DFT-LDA predicts that the point defect Bi_{V} in V2HfSr3O9 (P-3m1) (1 in every 4 substituted) has a density of states within about 0.4 eV of the Fermi level of 0.214 states/eV per atom, a spin polarisation near the Fermi level of 8.58 %, a net spin moment of the cell of 0.997 μB and a largest spin moment on one atom of 0.454 μB.
rSCAN gives a (100)-oriented Na3H2I surface (Immm) (d_slab = 8.6 Å) an electron affinity of 1.12 eV.
hybrid DFT (HSE06) gives a (0001)-oriented CuAu3 surface (P63/mmc) (d_slab = 11.7 Å) (remark: doubtful) a density of states within about 0.2 eV of the Fermi level of 0.252 states/eV per atom.
DD-RSH-CAM predicts that vanadium on the Mg site in antifluorite Mg2Ge (1 in every 32 substituted) has a net spin moment of the cell of 3 μB and a largest spin moment on one atom of 2.495 μB.